1. Li3CuI4 [I-42m]: r2SCAN+rVV10 electron mass m* in the basal (ab) plane 0.33 mₑ, effective mass of electrons along the crystallographic c axis 0.35 mₑ
2. LaAsS3 [Pna21]: DFT (r2SCAN) effective mass of electrons along the crystallographic a axis 1.8 mₑ, m_e*[010] 1.9 mₑ, effective mass of electrons along the crystallographic c axis 2.1 mₑ
3. TcAgLiBr6 [P-31c]: r2SCAN+rVV10 electron mass m* in the basal (ab) plane 3.7 mₑ, effective mass of electrons along the crystallographic c axis 6.2 mₑ
4. Ac2H4Te [R-3m]: DFT (r2SCAN) electron mass m* in the basal (ab) plane 0.84 mₑ, effective mass of electrons along the crystallographic c axis 3.6 mₑ
5. Rb2Cr4O13 [P21/c]: DFT (r2SCAN) m_e*[010] 14 mₑ, effective mass of electrons along the crystallographic c axis 14 mₑ
6. Be2YLiH8 [P-3m1]: DFT (r2SCAN) electron mass m* in the basal (ab) plane 0.51 mₑ, effective mass of electrons along the crystallographic c axis 3.7 mₑ
7. UCs3Cl6 [P21/c]: r2SCAN+U electron effective mass m_e* at 3° from c 0.63 mₑ, effective mass of conduction electrons along a direction inclined 3° to the reciprocal lattice vector a* 0.67 mₑ, m_e*[010] 0.68 mₑ
8. C6H15ClN4O2 [P1]: r2SCAN+rVV10 conduction-band effective mass along the [110] axis 4.3 mₑ, electron effective mass at 18° from the normal to the ab plane 13 mₑ, m_e* at 31° from [1−11] 40 mₑ
9. BaLaAgTe2Se [Cmcm]: r2SCAN+rVV10 effective mass of electrons along the crystallographic a axis 0.42 mₑ, m_e*[010] 0.69 mₑ, effective mass of electrons along the crystallographic c axis 0.91 mₑ
10. Lu2CaO4 [Cmcm]: DFT (r2SCAN) effective mass of electrons along the crystallographic a axis 0.44 mₑ, m_e*[010] 0.78 mₑ, effective mass of electrons along the crystallographic c axis 1.5 mₑ
11. BiBa3P [Pnma]: r2SCAN+rVV10 effective mass of electrons along the crystallographic a axis 0.20 mₑ, effective mass of electrons along the crystallographic c axis 0.23 mₑ, m_e*[010] 0.29 mₑ
12. NaGeOsO5 [C2/c]: DFT (r2SCAN) electron effective mass m_e* at 2° from c 0.70 mₑ, m_e*[010] 5.2 mₑ, effective mass of conduction electrons along a direction inclined 2° to the reciprocal lattice vector a* 9.7 mₑ
13. ZrAgKSe3 [P21/m]: r2SCAN+rVV10 m_e*[010] 0.38 mₑ, electron effective mass in a direction tilted 8 degrees from the a axis 0.92 mₑ, electron effective mass at 8° from the normal to the ab plane 2.9 mₑ
14. Bi3RbO4Cl2 [Amm2]: DFT (r2SCAN) effective mass of electrons along the crystallographic a axis 0.38 mₑ, m_e*[010] 0.38 mₑ, effective mass of electrons along the crystallographic c axis 20 mₑ
15. Mn2Ti2O7 [C2/m]: r2SCAN+U electron effective mass in a direction tilted 3 degrees from the a axis 1.1 mₑ, m_e*[010] 1.8 mₑ, electron effective mass at 3° from the normal to the ab plane 6.0 mₑ
16. AuNaH3 [P-1]: r2SCAN+rVV10 effective mass of conduction electrons along a direction inclined 8° to the reciprocal lattice vector a* 0.21 mₑ, m_e* at 8° from [01−1] 0.44 mₑ, m_e* at 21° from [011] 1.3 mₑ
17. C8H8Cl2CoN4S2 [C2/c]: r2SCAN+rVV10 electron effective mass m_e* at 9° from c 2.4 mₑ, m_e*[010] 4.7 mₑ, effective mass of conduction electrons along a direction inclined 9° to the reciprocal lattice vector a* 9.8 mₑ
18. MoAgRbO4 [P21/m]: DFT (r2SCAN) m_e*[010] 1.5 mₑ, electron effective mass m_e* at 4° from c 2.3 mₑ, effective mass of conduction electrons along a direction inclined 4° to the reciprocal lattice vector a* 14 mₑ
19. post-perovskite aluminium oxide: DFT (r2SCAN) effective mass of electrons along the crystallographic a axis 0.34 mₑ, effective mass of electrons along the crystallographic c axis 0.40 mₑ, m_e*[010] 0.42 mₑ
20. ThCe4O10 [I4/m]: DFT (r2SCAN) electron mass m* in the basal (ab) plane 17 mₑ, effective mass of electrons along the crystallographic c axis 21 mₑ
21. Cs3Cd2GeBr9 [P-3m1]: r2SCAN+rVV10 electron mass m* in the basal (ab) plane 0.26 mₑ, effective mass of electrons along the crystallographic c axis 0.24 mₑ
22. Na3Sc3MoO8 [C2/m]: r2SCAN+U m_e*[010] 1.2 mₑ, effective mass of electrons along the crystallographic c axis 6.0 mₑ
23. β-vanadium oxyphosphate: DFT (r2SCAN) effective mass of electrons along the crystallographic c axis 5.1 mₑ, m_e*[010] 6.2 mₑ, effective mass of electrons along the crystallographic a axis 6.4 mₑ
24. HgCsBr2 [I-42m]: r2SCAN+rVV10 electron mass m* in the basal (ab) plane 0.55 mₑ, effective mass of electrons along the crystallographic c axis 0.15 mₑ